First-principles data

Ti–N bond scission in Ti(OH)$_{3}$-NH$_{2}$ (oxidized Ti nitride surface cluster) by aqueous H$_{2}$O$_{2}$ with retention of the O–O bond, 3 further explicit waters, etchant at 1 mol/L, a path on which the metal first binds the new group by r2SCAN-D4/SMD//B3LYP-D4 (remark: this method missed its lab check; the metal has fewer neighbors than in many solids, so may react far more easily than its film; the metal may hold too few waters; ωB97M-V's barriers on metals are below measured ones) → ΔG‡ at 25 °C (maximum rise in G from the reactants or any prior minimum) 50.6 kJ/mol, log10 k (Eyring, per bond, k in s⁻¹, 25 °C, 1 M etchant) 3.9
am-Al$_{2}$O$_{3}$ with a surface OH concentration of 7.2 per nm², B atom (in B2H6; bonded to 4 H) of reacted B2H6 (rearranged), coverage 0.90 per nm² by HSE06 ΔSCF on r2SCAN+rVV10 geometries (remark: its lab check passed, but had no case like this; one small patch, and a learned potential made the glass; the surface is metastable, as it has a lower form; other products may be lower) → B 1s XPS peak position on a binding-energy scale zeroed at the adsorbate-free surface's vacuum level and calibrated with one measured line 193.44 eV
freestanding (011)-oriented nonpolar Pbcn ZrO$_{2}$ thin film with a thickness of 8 cation layers, indexed on a 5.0 × 5.6 × 5.2 Å cell, bare by LDA on r2SCAN+rVV10 geometries (remark: not checked against measurements) → energy of the uncleaved crystal above the bulk monoclinic phase (space group P21/c) 198.1 meV per cation
monoclinic ZrO2(010) between TiN(001) electrodes with 5.5 more O per nm², O atom (bonded to 1 Ti at 1.93 Å and 2 Zr at 2.04 to 2.17 Å; 1.9 Å into the monoclinic ZrO2(010) from the electrode's outer plane) in a stack by DFT (r2SCAN) (remark: one small model of the interface) → ground-state net Bader charge on the oxygen atom -1.26 e, number of extra electrons on the core-ionised atom in bands within approximately 1 eV of the Fermi level 0.00
amorphous In-Ga-Zn oxide (In:Ga:Zn = 1:1:4), O atom (bonded to 4 Zn; 3.17 Å from the defect) at interstitial H (charge +1; as a hydroxyl; nearest metals Zn at 2.3 Å, Zn at 2.4 Å, Zn at 2.4 Å, In at 2.5 Å and Zn at 2.6 Å) by LAK on r2SCAN geometries (remark: such values missed their lab check; a learned potential made the glass; includes a lasting rearrangement of the glass; the sign means little, as η is near 1) → nuclear quadrupole coupling constant C_Q of ¹⁷O -2.16 MHz
single Ti-for-Al substitution in the surface plane of RhAl(110) with mixed Al/Rh termination by RPBE on rescaled rev-vdW-DF2 geometries (remark: the same calculation in rev-vdW-DF2 missed its lab check on pure metals) → ΔE$_{sub}$ (Ti from Ti(s), Al to Al(s)) 0.47 eV, ΔE$_{seg}$ (this site minus the equivalent site at 4.3 Å depth) 0.10 eV
bare (0001)-oriented cobalt surface, C atom (bonded to H and 2 C) of intact adsorbed aniline, coverage 1.19 per nm² by RPBE ΔSCF on r2SCAN+rVV10 geometries (remark: its lab check passed, but had no case like this) → C 1s BE (vs. E$_{F}$, one-point calibration to experiment) 284.73 eV
a-Si$_{3}$N$_{4}$ with an areal density of 4.3 per nm² for NH$_{2}$ and 4.3 per nm² for NH, reaction [C2H3O2]* + MoO2Br2 → Br* + [C2H3O2]MoO2Br at a full inhibitor layer of acetic acid (bound by AcOH + NH2* → C2H3O2* + NH3; 4.3 per nm²), 1.16 nm² cell by HSE06-D3(BJ)//r2SCAN+rVV10 (remark: not checked against measurements; its edge-sharing tetrahedra may be unusually reactive; one patch of a glass that a learned potential made; the slab has a lower form) → reaction energy from the separated reactants to the adsorbed products -0.08 eV